- w-GaN with 8.33% P on the anion sublattice, stress-free, Ga48P4N44 cell: r²SCAN+rVV10 (remark: not checked against measurements) electromechanical coupling kt² 1.3 %
- lithium- and tantalum-codoped wurtzite GaN, with 16.7% and 16.7% of cation sites occupied, respectively, stress-free, one quasi-random Ga32Li8Ta8N48 cell: r²SCAN (remark: not checked against measurements; functionals disagree widely) electromechanical coupling kt² 2.5 %
- wurtzite-structure GaN with 33.3% of its cation sites occupied by Lu, (0001) film at +2% biaxial strain, one quasi-random Ga32Lu16N48 cell: PBEsol (remark: not checked against measurements) electromechanical coupling kt² 17.7 %
- wurtzite GaN with Zn on 8.33% of the cation sites and Zr on 8.33% of the cation sites, (0001) film at +2% biaxial strain, one quasi-random Ga40Zn4Zr4N48 cell: r²SCAN (remark: not checked against measurements) electromechanical coupling kt² 5.3 %
- sodium- and indium-codoped wurtzite ZnO, with 25% and 25% of cation sites occupied, respectively, stress-free, one quasi-random Zn24Na12In12O48 cell: r²SCAN+rVV10 (remark: not checked against measurements; functionals disagree widely) electromechanical coupling kt² 35.3 %